First-principles data

| crystal | system | functional | remark | log₁₀[r(1 Torr, 25 °C)/s⁻¹] for reaction from the gas phase (r per free site) | log₁₀[r(1 Torr, 250 °C)/s⁻¹] for reaction from the gas phase (r per free site) | log₁₀[r(1 Torr, 600 °C)/s⁻¹] for reaction from the gas phase (r per free site) | decadic logarithm of the barrier-crossing rate constant in s⁻¹ from the adsorbed state at 25 °C | decadic logarithm of the barrier-crossing rate constant in s⁻¹ from the adsorbed state at 250 °C | decadic logarithm of the barrier-crossing rate constant in s⁻¹ from the adsorbed state at 600 °C |
|---|---|---|---|---|---|---|---|---|---|
| H-terminated Si(111) (one H per surface Si atom) | etch step (*Si)GeH2(OH) + H2O(g) → *SiH + GeH2(OH)2(g) (H2O breaking the last Ge-Si back bond), A<sub>cell</sub> = 1.15 nm² | transition-state theory on r2SCAN+rVV10 | this method missed its lab check on barriers; the reference surface relaxed to a lower form | -21.7 | -11.4 | -5.8 | -17.6 | -5.2 | 1.4 |